r²SCAN+rVV10 shifted to the HSE06 gap run on HgCd7Te8 (space group F-43m) finished: long-wavelength refractive index = 2.77, high-frequency dielectric constant = 7.66, index of refraction at 589 nm = 3.07, direct absorption onset at α = 1 μm⁻¹ = 1.30 eV, calculated blueshift of the absorption onset from the bandgap = 0.03 eV, direct absorption onset at α = 10 μm⁻¹ = 2.50 eV
r2SCAN run on MgRh2Ga2 (space group P4/mbm) finished: 450 nm reflectance = 48 %, 550 nm reflectance = 53 %, 633 nm reflectance = 54 %, 650 nm reflectance = 54 %
r2SCAN run on Sc3NiRh2In3 (space group P-62m) finished: Bader volume averaged over Sc sites = 11.3 Å^3, Bader volume averaged over Ni sites = 16.6 Å^3, Bader volume averaged over Rh sites = 25.0 Å^3, Bader volume averaged over In sites = 21.4 Å^3
r2SCAN run on La2Au4Sn3Ge (space group P-4m2) finished: cell volume per atom = 23.7 A^3/atom
r2SCAN run on FeCoZn2 (space group P4mm) finished: d_NN(Fe–Co) = 2.41 Å, d_NN(Co–Zn) = 2.54 Å, d_NN(Fe–Zn) = 2.57 Å
r2SCAN run on LaMoO4Br (space group Pc) finished: m_e* (DOS) = 5.6 m_e, conduction-band effective DOS at room temperature = 3.3e+20 cm⁻³, energy of the next conduction band above the lowest one = 0.02 eV, hole eff. mass = 1.2 m_e, m*_DOS,h = 2.1 m_e, valence band effective density of states N_v at room temperature = 7.4e+19 cm⁻³
r2SCAN run on CaMnOSe (space group Cmc2_1) finished: ΔE_hull = 0.0 meV atom⁻¹, cohesive energy = 4.79 eV per atom, ρ_calc = 4.04 g/cm^3
r2SCAN run on LaSc2Pt4Al (space group R-3m) finished: free-carrier plasma energy without interband screening = 3.03 eV, energy of the lowest plasmon mode = 12.98 eV, LSPR quality factor −ε′/ε″ (λ = 633 nm) = 0.54, total solar absorptance of an opaque surface = 38 %, daylight transmission at 10 nm thickness = 27 %, bandwidth of hyperbolic dispersion = 0.00 eV
r2SCAN run on LaFeGa2 (space group Cmmm) finished: worst-axis resistivity scaling figure of merit ρ_0 × λ = 104 ×10⁻¹⁶ Ω m²
HSE06 run on Pd2TeSe6 (space group P-31m) finished: calculated energy gap = 0.00 eV
r2SCAN run on ScZrCS (space group P-3m1) finished: d_NN(Sc–C) = 2.32 Å, d_NN(Zr–C) = 2.33 Å, d_NN(Zr–S) = 2.67 Å
GW (G₀W₀@r²SCAN) run on Sc2P3N7 (space group P-42_1m) finished: calculated smallest valence-to-conduction band separation at the same k-point = 5.25 eV, Z factor at the valence band edge = 0.79, Z(CBM) = 0.78